Computed values

Pt substituting for Au (site 2 of 3) in Au6Si (P4/mmm) (1 in 24) was studied in AM05, where its N(E) within ~0.4 eV of E$_F$ equals 0.351 states/eV per atom.

cubic Cr$_7$Ge (Im$\bar{3}$m) (well-separated dopants) was studied in DFT-LDA, where its N(E) within ~0.4 eV of E$_F$ equals 0.994 states/eV per atom, its spin polarization near E$_F$ equals -9.62 %, its net spin magnetisation per cell equals 3.545 μ_B and its maximum spin magnetic moment on a single atom equals 0.741 μ_B.

Neutral O in an interstitial position in tetragonal W$_2$MnB$_2$ (P4/mbm) (periodic cell with 30 atoms) was studied in HSEsol (remark: not the ground state), where its N(E) within ~0.4 eV of E$_F$ equals 0.272 states/eV per atom, its spin polarization near E$_F$ equals 13.47 % and its net spin magnetisation per cell equals 17.46 μ_B.

Within HSEsol, cubic RhAu$_7$ (Fm$\bar{3}$m) is found to have a N(E) within ~0.4 eV of E$_F$ of 0.402 states/eV per atom.

Within HSE, a substitutional S impurity at the Se site in rock salt YSe (substitution level 1/27) is found to have a N(E) within ~0.4 eV of E$_F$ of 0.392 states/eV per atom.

A substitutional Hg impurity at the In site in hexagonal Cu$_3$In (P6$_3$/mmc) (substitution level 1/6) was studied in HSE, where its N(E) within ~0.4 eV of E$_F$ equals 0.231 states/eV per atom.

A neutral Au vacancy (site 3 of 3) in Ba2Au4Ga3Sn (P-4m2) (30-atom cell) was studied in r²SCAN, where its N(E) within ~0.4 eV of E$_F$ equals 0.483 states/eV per atom.

Within r²SCAN, a substitutional Pb impurity at the Ta site (next to 5 As, 3 P and 3 Ta) in monoclinic Ta$_3$MoAs$_4$P$_4$ (Cm) (substitution level 1/9) is found to have a N(E) within ~0.4 eV of E$_F$ of 0.333 states/eV per atom.

Within DFT-LDA, a substitutional Cd impurity at the Al site in rhombohedral Mg$_3$Ag$_4$Al (R$\bar{3}$m) (substitution level 1/4) is found to have a N(E) within ~0.4 eV of E$_F$ of 0.274 states/eV per atom.

Within r²SCAN, P substituting for B in RuB2 (Pmmn) (1 in 16) is found to have a N(E) within ~0.4 eV of E$_F$ of 0.263 states/eV per atom.

Within HSE, rhombohedral NiSnSb (R$\bar{3}$m) is found to have a N(E) within ~0.4 eV of E$_F$ of 0.392 states/eV per atom.

Within r2SCAN+rVV10, WTi2VC4 (P-1) is found to have a N(E) within ~0.4 eV of E$_F$ of 0.368 states/eV per atom.